| crystal | space group | system | method | result | observed |
|---|---|---|---|---|---|
| NaAsS2 | P21/c | - | r2SCAN+rVV10 | shear modulus 11 GPa; Young's modulus 29 GPa | - |
| HfMoSi | Pnma | - | DFT-r2SCAN | incompressibility 197 GPa | - |
| Ti5Nb2O14 | Cmmm | - | HSEsol | atomic volume 10.6 Å^3/atom | - |
| Li2SrBr4 | C2/m | - | Boltzmann equation in r2SCAN+rVV10 | mean relative phonon linewidth at 300 K (BTE, r2SCAN) 4.91 % | - |
| FeCoP | Pnma | (101) face | DFT-r2SCAN | surface energy 1.87 J/m² | - |
| CsPrP4O12 | P21/c | - | r2SCAN0 | optical dielectric constant 2.49 | - |
| Sc4PtZn3 | Pmmm | - | DFT-r2SCAN | shear modulus 53 GPa; Young's modulus 133 GPa | - |
| AuAlTe2 | I-42d | - | r2SCAN+rVV10 | atomic volume 29.6 Å^3/atom | - |
| dolomite-type SrSn(BO3)2 | - | - | DFT-HSE06 | calculated electronic band gap 5.79 eV | - |
| Nb4AlC3 | P63/mmc | - | DFT-r2SCAN | intrinsic resistivity at 300 K 42.4 uOhm cm | resistivity 75.2 μΩ cm (ceramic) |
| Cs2GeTe4 | Pnma | (110) face | DFT-r2SCAN | surface energy 0.23 J/m² | - |
| Sc3MgAu4 | Im-3m | spin-orbit: if heavy | the Boltzmann equation for a metal (on r2SCAN's electron-phonon coupling, with PBEsol's spin-orbit correction) | phonon contribution to the electrical resistivity at 300 K at the r2SCAN level, with any spin-orbit coupling (SOC) correction included 51.72 uOhm cm; lowest principal value of ρe-ph at 300 K from r2SCAN with any correction for spin-orbit interaction 51.72 uOhm cm; resistivity along the most resistive direction divided by that along the least resistive (r²SCAN, any spin-orbit correction included) 1.00; electronic mean free path ℓ at T = 300 K from r²SCAN, with any spin–orbit coupling correction included 2.1 nm; τ_Drude(300 K) 3.0 fs; r2SCAN resistivity of a square wire of width 8 nm at 300 K, including any spin-orbit correction 58.4 uOhm cm | - |
| beta-indium(II) selenide | P63/mmc | - | AMSET without the carriers' screening of phonons (r2SCAN's bands fitted to HSE06's, with spin-orbit coupling) | hole mobility at 600 K (AMSET) 39 cm²/Vs; maximum p-type power factor at 600 K from AMSET 7.9 μW/(cm K²); Seebeck coefficient calculated with AMSET at 600 K and a hole concentration of 10¹⁹ cm⁻³ 324 μV K⁻¹; p-type zT_max at 600 K for an assumed κ_lat 0.39; AMSET-calculated p-type mobility at 600 K along the axis with the second-highest mobility 10 cm²/Vs; hole POP scattering rate at 600 K (undoped crystal) 115.0 per ps | - |
| FeAlSi | I4mm | temperature: 300 | self-consistent phonons (a learned potential corrected by r2SCAN, on DFT's structure as the potential relaxed it when warm) | lowest static phonon frequency in the supercell at 300 K (SCPH, r2SCAN-corrected potential) 93 1/cm; static-limit frequency of the lowest-lying mode that doubles the unit cell, from SCPH at 300 K with a machine-learned potential corrected to the r2SCAN level 119 1/cm; static frequency of the lowest-lying zone-centre optic mode at 300 K by SCPH with an interatomic potential corrected to the r2SCAN level 271 1/cm; σ^A (300 K, SCPH, r²SCAN-corrected MLIP, incl. zero-point motion) 0.17; SCPH atomic volume at 300 K using an r2SCAN-corrected potential 12.22 Å^3/atom; vibrational free energy F_vib at T = 300 K (SCPH, r²SCAN-corrected ML potential) 26.1 meV/atom | - |
| Li2ZnSnTe4 | I-42m | (213) face | r2SCAN+rVV10 | surface energy 0.48 J/m² | - |
| W3Mo | Fm-3m | (111) face | DFT-r2SCAN | surface energy 3.63 J/m² | - |
| Hf3Si2 | P4/mbm | - | DFT-r2SCAN | smallest principal value of the plasma frequency tensor 3.28 eV; highest Drude plasma frequency along any direction 4.05 eV; a-axis plasma energy ħω_p 3.28 eV; ħω_p,b 3.28 eV; plasma frequency ωp along c 4.05 eV; root mean square Fermi velocity 3.65 10⁵ m/s | - |
| K2NaGaAs2 | Ibam | - | DFT-r2SCAN | formation energy -0.65 eV per atom | - |
| Y3ThAs4 | Cmmm | - | DFT-r2SCAN | shear modulus 57 GPa; Young's modulus 141 GPa | - |
| La4Sb2Te | I-42d | - | revTPSS | formation energy -1.25 eV per atom | - |
| zirconium nitride fluoride | P21/c | - | DD-r2SCANH with spin-orbit coupling | offset of the lowest direct gap above the band gap computed with DD-r²SCANH 0.46 eV | - |
| SrThN2 | R-3m | gap: G0W0, wavelength: 193, period: 100, width: 30, height: 150 | r2SCAN with the gap of G₀W₀@r2SCAN, with independent particles | film refractive index at 193 nm 2.39; film extinction coefficient at 193 nm 1.32 | - |
| Bi2CuFeO6 | R3 | - | r2SCAN+U | largest atom-resolved magnetic moment 3.78 μB; Js 0.29 T | - |
| SmTiGe | I4/mmm | - | DFT-r2SCAN | ρ 6.79 g/cm3; total DOS at the Fermi energy 0.41 per eV per atom | - |